{"compound": "YTiCu2", "space_group": "#123", "method": "DFT-LDA", "calculated band gap [eV]": 0.00}
{"compound": "La6Ti3O2", "space_group": "#139", "method": "r2SCAN+rVV10", "energy of formation [eV per atom]": -0.66}
{"compound": "YAuTe2", "space_group": "R-3m", "method": "DFT (r2SCAN)", "energy of formation [eV per atom]": -0.98}
{"compound": "Nb4Au", "space_group": "#69", "method": "PET-OMAD-S (machine-learned potential)", "shear modulus (Hill average) [GPa]": 37.98, "Young's modulus (Hill average) [GPa]": 105.6, "Poisson's ratio (Hill average)": 0.391, "longitudinal speed of sound in a polycrystal [km/s]": 4.408, "transverse speed of sound in a polycrystal [km/s]": 1.868, "elastic Debye temperature [K]": 242.9}
{"compound": "Sn3Si6C", "space_group": "#44", "system": "biaxially strained by +2% in the (001) plane", "method": "DFT (PBEsol)", "lattice constant a [Å]": 3.967, "lattice constant b [Å]": 3.992, "lattice constant c [Å]": 27.79, "density [g/cm³]": 4.050, "mean distance to the nearest neighbour [Å]": 2.355, "shortest distance from C to its first shell of neighbours [Å]": 2.140}
{"compound": "Ag2SiSe3", "space_group": "#44", "method": "DFT (PBEsol)", "density of states within about 0.2 eV of the Fermi level [states/eV per atom]": 0.100, "shear modulus (Hill average) [GPa]": 13.24, "Young's modulus (Hill average) [GPa]": 36.80, "Poisson's ratio (Hill average)": 0.389, "longitudinal speed of sound in a polycrystal [km/s]": 3.628, "transverse speed of sound in a polycrystal [km/s]": 1.545}
{"compound": "FeNi2Te4", "space_group": "C2/m", "system": "+3% biaxial strain in the (001) plane, other dimensions held", "method": "rMS-RPBEl", "density of states within about 0.2 eV of the Fermi level [states/eV per atom]": 0.712, "spin polarisation near the Fermi level [%]": -20.93, "largest spin moment on one atom [μB]": 2.435}
{"compound": "wurtzite InBi", "method": "DFT (r2SCAN)", "density of states within about 0.2 eV of the Fermi level [states/eV per atom]": 0.046, "energy relative to the P4/nmm structure [meV/atom]": -42.60}
{"compound": "Ni2B", "space_group": "I4/mcm", "system": "+1.2% uniaxial strain along [001]", "method": "DFT (PBEsol)", "lowest optical phonon at the zone centre (negative if imaginary) [cm⁻¹]": 150.5}
{"compound": "TmSc2O4I", "space_group": "#123", "method": "HSEsol", "volume [Å³ per atom]": 15.5}
{"compound": "La4Pd2Zn2BC", "space_group": "#139", "system": "under uniaxial strain of +2.4% in the [100] direction, other dimensions fixed", "method": "rVV10", "density of states within about 0.2 eV of the Fermi level [states/eV per atom]": 0.677}
{"compound": "In5GaAs2P4", "space_group": "#5", "method": "DFT (r2SCAN)", "lowest optical phonon at the zone centre (negative if imaginary) [cm⁻¹]": 61.96}